The (110) surface of tetragonal Mn5Fe2Ni3 in P4/mmm (film thickness 4.0 Å) was studied in DFT-r2SCAN, where its vacuum work function equals 3.93 eV.

Within DFT-HSE06, the (001) surface of orthorhombic HfCoSi in Pnma (film thickness 3.5 Å) is found to have a theoretical electronic band gap of 0.00 eV.

Within PET-OMat-S (machine-learned potential), Ba substituting for Sr in Sr2H3NO6 in P-62m (1 in 4) is found to have a substitution energy of 0.29 eV.

Within DFT-PBEsol, the (11-20) surface of rhombohedral Ti2FeCoSb2 in R3m (film thickness 4.1 Å) (remark: doubtful: the smearing may have much effect on the result) is found to have a magnetization M of 0.16 Bohr magnetons per atom.

Within DFT-PBEsol, a Cr_Al center in V2AlC MAX phase (x_Cr = 12.5%) is found to have an a of 2.869 Å, a lattice constant c of 13.04 Å, a mean dopant-site bond length (CN = 12) of 2.787 Å and a per-atom volume change ΔV/V_0 of -0.502 %.

A Zn_Mn center in L10 MnAl (site fraction 1/16) was studied in DFT-PBEsol, where its density of electronic states g(E) within roughly 0.4 eV on either side of the Fermi level equals 0.592 states/eV per atom, its near-E_F spin polarization equals -37.54 %, its total spin magnetic moment of the cell equals 32.95 Bohr magnetons and its largest single-site spin moment (m_max) equals 2.349 Bohr magnetons.

Within WC, Cu2ZnGeSe4 in I-4 (remark: doubtful: it includes the strain energy of another functional's geometry) is found to have a heat of formation of -0.26 eV/atom.

Within MGGAC, the (111) surface of Ca8Rh in Fm-3m (6.4 Å film) (remark: doubtful) is found to have a density of electronic states g(E) within roughly 0.2 eV on either side of the Fermi level of 0.793 states/eV per atom.